Hf2TaVS4Se4 [C2/m] / LDA (remark: doubtful: it includes the strain energy of another functional's geometry) / formation energy -1.2 eV per atom
Ni2CuSn [I4/mmm] / r²SCAN / (ρλ)_c 6.634 10⁻¹⁶ Ω m²
LaSi₂ [P6/mmm] / RPA@r2SCAN / formation energy -0.6 eV per atom; vs measured: LaSi2 (I41/amd): formation enthalpy -44.4 kcal/mol, or -0.642 eV/atom (298 K)
Fr2K3Cl5 [C2/m] / r²SCAN (remark: doubtful) / harmonic average of the effective mass of holes over crystal directions 2.104 mₑ